Computed values

r2SCAN+rVV10 run on Ag (111) on a tetragonal zirconia-type HfO2 (101) substrate (remark: this method failed a lab check: a work of adhesion's change between two substrates) finished: work of separation = 0.680 J/m², work of adhesion (at most twice the metal's surface energy) = 0.678 J/m², contact angle = 117 degrees
r2SCAN+rVV10 run on rhombohedral MoS2 (0001) with a SnF4 (001) overlayer finished: work of separation = 0.218 J/m², shortest distance across = 3.02 Å, interface dipole = 1.25 eV
r2SCAN+rVV10 with HSE06 band edges run on Zr (10-11)/rhombohedral GeTe (11-20) stack (remark: this method failed a lab check: a barrier's change between two metals on one substrate) finished: electron barrier = 0.332 eV
r2SCAN+rVV10 run on I4/mcm BaTe2(100) on P212121 Ag2SiO3(001) finished: work of separation = 1.71 J/m², shortest distance across = 2.59 Å, interface dipole = -0.423 eV